Computed values

Compound, Symmetry, Case, Method, Remark, Result
HfZrO4 (HZO), "Pc, #7", "Y_{Zr}-Ti_{Hf} complex, polar orthorhombic phase, Hf and Zr in alternate (001) planes, charge 0, spin 1/2, about C1 symmetry, nucleus: Ti with 7 O at 1.93 to 2.29 Å, part of the defect, 2.03 Å from the atom with the most spin", DD-PBE0 on HSE06 geometries, "transition-metal guests' couplings missed their lab check; a lower, rearranged state exists; much of the isotropic part may be the PAW potential's error; the orbital term is left out, and may be large", isotropic part of the ⁴⁷Ti hyperfine tensor 3.78 MHz
4H-silicon carbide, -, "Ti_{Si}-Mg_{Si} complex, 4H polytype, charge -1, spin 1/2, on the quasi-cubic site of Si and the quasi-cubic site of Si, about C1 symmetry, nucleus: Ti with 4 C at 1.92 to 2.03 Å, part of the defect, 4.97 Å from the atom with the most spin", HSE06, "transition-metal guests' couplings missed their lab check; much of the isotropic part may be the PAW potential's error; the orbital term is left out, and may be large", isotropic part of the ⁴⁷Ti hyperfine tensor 1.09 MHz
rutile titanium dioxide, "P4_2/mnm, #136", "point defect Co_{Ti}, charge -1, spin 2, about D2h symmetry, nucleus: Ti with 6 O at 1.94 to 1.99 Å, 3.55 Å from the atom with the most spin, mean of 4 alike", HSE06, hardly checked against measurements for such a metal; the ground state is unsure, isotropic part of the ⁴⁷Ti hyperfine tensor -0.19 MHz; A_dip(⁴⁷Ti) (A∥ = A_iso + 2A_dip) -0.18 MHz
β-Ga2O3, C2/m, "Li on Ga's site next to Ti on Ga's site, charge +1, spin 1, on the Ga site with 4 O at a mean 1.84 Å and the Ga site with 6 O at a mean 2.00 Å, about C1 symmetry, nucleus: Ti with 6 O at 1.75 to 2.21 Å, part of the defect, 4.55 Å from the atom with the most spin", DD-PBE0 on HSE06 geometries, transition-metal guests' couplings missed their lab check, isotropic part of the ⁴⁷Ti hyperfine tensor 0.01 MHz; A_dip(⁴⁷Ti) (A∥ = A_iso + 2A_dip) -0.06 MHz
monoclinic ZrO2, P21/c, "Sc on Zr's site next to Ti on Zr's site, charge 0, spin 1/2, about C1 symmetry, nucleus: Ti with 7 O at 1.81 to 2.44 Å, part of the defect, 4.21 Å from the atom with the most spin", PBEsol on HSE06 geometries, "transition-metal guests' couplings missed their lab check; a lower, rearranged state exists", isotropic part of the ⁴⁷Ti hyperfine tensor 0.14 MHz; A_dip(⁴⁷Ti) (A∥ = A_iso + 2A_dip) -0.02 MHz
wurtzite AlN, P63mc, "Ti on Al's site next to Zr on Al's site, charge +1, spin 1/2, about Cs symmetry, nucleus: Ti with 4 N at 1.94 to 2.07 Å, part of the defect and with the most spin", HSE06, "transition-metal guests' couplings missed their lab check; much of the isotropic part may be the PAW potential's error; the orbital term is left out, and may be large", isotropic part of the ⁴⁷Ti hyperfine tensor 35.7 MHz
HfSiO4 (hafnium silicate), "I4_1/amd, #141", "V_{O}-Ti_{Hf} complex, charge -1, spin 1/2, about Cs symmetry, nucleus: Ti with 7 O at 2.11 to 2.27 Å, part of the defect and with the most spin", HSE06, "transition-metal guests' couplings missed their lab check; much of the isotropic part may be the PAW potential's error; the orbital term is left out, and may be large", isotropic part of the ⁴⁷Ti hyperfine tensor 46.9 MHz
β-silicon nitride, -, "Ti_{Si}-Si_{N} complex, charge +3, spin 1, on the N site with 3 Si at a mean 1.74 Å, about Cs symmetry, nucleus: Ti with 6 N at 2.47 to 2.61 Å and 3 Si at 2.71 to 2.80 Å, part of the defect and with the most spin", DD-PBE0 on HSE06 geometries, "transition-metal guests' couplings missed their lab check; much of the isotropic part may be the PAW potential's error; the orbital term is left out, and may be large", isotropic part of the ⁴⁷Ti hyperfine tensor 25.8 MHz
o-hafnium oxide, "Pca2_1, #29", "H_{i}-Ti_{Hf} complex, charge +2, spin 1/2, about C1 symmetry, nucleus: Ti with 7 O at 1.89 to 2.43 Å and 1 H at 2.33 Å, part of the defect, 2.07 Å from the atom with the most spin", PBEsol on HSE06 geometries, "transition-metal guests' couplings missed their lab check; much of the isotropic part may be the PAW potential's error; the electron may be partly the host's own; the orbital term is left out, and may be large", isotropic part of the ⁴⁷Ti hyperfine tensor 3.49 MHz
MgO, Fm-3m, "Sc on Mg's site next to Ti on Mg's site, charge +1, spin 1, about C2v symmetry, nucleus: Ti with 6 O at 2.13 to 2.16 Å, part of the defect and with the most spin", PBEsol on HSE06 geometries, "transition-metal guests' couplings missed their lab check; much of the isotropic part may be the PAW potential's error; the orbital term is left out, and may be large", isotropic part of the ⁴⁷Ti hyperfine tensor 26.4 MHz
zinc-blende GaP, F-43m, "Ti on Ga's site, charge -1, spin 1, about Td symmetry, nucleus: Ti with 4 P at 2.45 Å, part of the defect and with the most spin", PBEsol on HSE06 geometries, "transition-metal guests' couplings missed their lab check; much of the isotropic part may be the PAW potential's error; the orbital term is left out, and may be large", isotropic part of the ⁴⁷Ti hyperfine tensor 13.4 MHz